Calculated properties

orthorhombic Ag₃GeS₄ (Pmn2₁) by DFT-LDA (remark: doubtful: it includes the strain energy of another functional's geometry) -> formation energy -0.2 eV per atom
hexagonal BaPt₃Cu₂ (P6/mmm) by DFT-LDA -> formation energy -0.5 eV per atom